{"formula": "Ag2SnTeO6", "sg": "C2/m", "xc": "r²SCAN+SOC", "spin splitting of the valence band [meV]": 0.00, "linear-in-k valence-band spin-splitting parameter [eV Å]": 0.00, "spin-splitting energy ΔE (CB) [meV]": 0.00, "k-linear conduction-band spin-splitting coefficient [eV Å]": 0.00}
{"formula": "LiCl3", "sg": "P21/m, #11", "xc": "r²SCAN+SOC", "spin splitting of the valence band [meV]": 0.00, "linear-in-k valence-band spin-splitting parameter [eV Å]": 0.00, "spin-splitting energy ΔE (CB) [meV]": 0.00, "k-linear conduction-band spin-splitting coefficient [eV Å]": 0.00}
{"formula": "Na2ScInSe4", "sg": "P2/m, #10", "xc": "r²SCAN+SOC", "spin splitting of the valence band [meV]": 0.00, "linear-in-k valence-band spin-splitting parameter [eV Å]": 0.00, "spin-splitting energy ΔE (CB) [meV]": 0.00, "k-linear conduction-band spin-splitting coefficient [eV Å]": 0.00}
{"formula": "CaSiP2", "sg": "P41212, #92", "xc": "r²SCAN+SOC", "spin splitting of the valence band [meV]": 0.00, "spin-splitting energy ΔE (CB) [meV]": 0.00}
{"formula": "Cs3AsSe4", "sg": "Pnma", "xc": "r²SCAN+SOC", "spin splitting of the valence band [meV]": 0.00, "linear-in-k valence-band spin-splitting parameter [eV Å]": 0.00, "spin-splitting energy ΔE (CB) [meV]": 0.00, "k-linear conduction-band spin-splitting coefficient [eV Å]": 0.00}
{"formula": "Y2Mg3UN6", "sg": "C2/m", "xc": "r²SCAN+SOC", "spin splitting of the valence band [meV]": 0.00, "linear-in-k valence-band spin-splitting parameter [eV Å]": 0.00, "spin-splitting energy ΔE (CB) [meV]": 0.00, "k-linear conduction-band spin-splitting coefficient [eV Å]": 0.00}
{"formula": "KTl(BH4)2", "sg": "R-3m, #166", "xc": "r²SCAN+SOC", "spin splitting of the valence band [meV]": 0.00, "linear-in-k valence-band spin-splitting parameter [eV Å]": 0.00, "spin-splitting energy ΔE (CB) [meV]": 0.00, "k-linear conduction-band spin-splitting coefficient [eV Å]": 0.00}
{"formula": "CaMg3Si3O10", "sg": "P-1, #2", "xc": "r²SCAN+SOC", "spin splitting of the valence band [meV]": 0.00, "linear-in-k valence-band spin-splitting parameter [eV Å]": 0.00, "spin-splitting energy ΔE (CB) [meV]": 0.00, "k-linear conduction-band spin-splitting coefficient [eV Å]": 0.00}
{"formula": "C8H8Cl2O4S", "sg": "P-1, #2", "xc": "r²SCAN+SOC", "spin splitting of the valence band [meV]": 0.00, "linear-in-k valence-band spin-splitting parameter [eV Å]": 0.00, "spin-splitting energy ΔE (CB) [meV]": 0.00, "k-linear conduction-band spin-splitting coefficient [eV Å]": 0.00}
{"formula": "BaMg2(BO3)2", "sg": "P-1", "xc": "r²SCAN+SOC", "spin splitting of the valence band [meV]": 0.00, "linear-in-k valence-band spin-splitting parameter [eV Å]": 0.00, "spin-splitting energy ΔE (CB) [meV]": 0.00, "k-linear conduction-band spin-splitting coefficient [eV Å]": 0.00}
{"formula": "high-temperature monoclinic bismuth phosphate", "xc": "r²SCAN+SOC", "spin splitting of the valence band [meV]": 0.00, "linear-in-k valence-band spin-splitting parameter [eV Å]": 0.00, "spin-splitting energy ΔE (CB) [meV]": 0.00, "k-linear conduction-band spin-splitting coefficient [eV Å]": 0.00}
{"formula": "RbHCl2", "sg": "R-3m", "xc": "r²SCAN+SOC", "spin splitting of the valence band [meV]": 0.00, "linear-in-k valence-band spin-splitting parameter [eV Å]": 0.00, "spin-splitting energy ΔE (CB) [meV]": 0.00, "k-linear conduction-band spin-splitting coefficient [eV Å]": 0.00}